| formula | space group | system | theory | remark | conduction-band effective mass [mₑ] | lab value |
|---|---|---|---|---|---|---|
| CuAu-ordered GaAlN2 | - | - | DFT-PBEsol | - | 0.25 | - |
| O3-NaCoO2 | R-3m | +1% biaxial strain in the (0001) plane, other dimensions held | DFT-r2SCAN | - | 1.19 | - |
| zinc-blende ZnS | F-43m | - | WC | - | 0.17 | electron mass 0.34 m_e (cubic) |
| TiSi3C4 | No. 156 | - | GFN1-xTB (tight binding) | - | 1.77 | - |
| Zn2STe | No. 160 | -0.5% uniaxial strain along [0001] | DFT (LDA) | - | 0.11 | - |
| Ba2CuO2I | No. 166 | - | DFT-PBEsol | - | 0.85 | - |
| Al2AsP | P-4m2 | - | WC | - | 0.28 | - |
| zinc-blende CdTe | F-43m | -2.4% biaxial strain in the (001) plane | DFT-PBEsol | - | 0.06 | unstrained CdTe (F-43m): electron mass 0.093 m_e (conduction band edge) |
| BaPbW2O8 (barium lead tungsten oxide) | No. 82 | - | rSCAN | - | 1.16 | - |
| 3C-silicon carbide | No. 216 | +0.8% uniaxial strain along [110] | rSCAN | doubtful: differences from other cells or methods may come from unequal k-meshes, smearings or other settings | 0.30 | unstrained SiC (zincblende, F-43m): electron mass 0.31 m_e |
| half-Heusler titanium cobalt antimonide | No. 216 | +2.4% biaxial strain in the (001) plane, other dimensions held | DFT-PBEsol | doubtful | 2.27 | - |
| CaCSe3 | R-3c | - | DFT-PBE | - | 0.80 | - |
| InGaN2 (indium gallium nitride) | No. 166 | on the lattice of ScGaN2 | optB86b-vdW | - | 0.29 | - |
| calcite-type ScBO3 | R-3c | - | DFT-PBEsol | - | 1.42 | - |
| ScYGaN3 (scandium yttrium gallium nitride) | No. 156 | on the lattice of ScInGaN3 | DFT-PBE | - | 0.34 | - |
| stishovite (SiO2) | P42/mnm | - | DFT-PBEsol | - | 0.44 | SiO2 (amorphous): electron mass 0.5 m_e (film, tunnelling effective mass, thermally grown thin oxide, Fowler-Nordheim tunnelling) |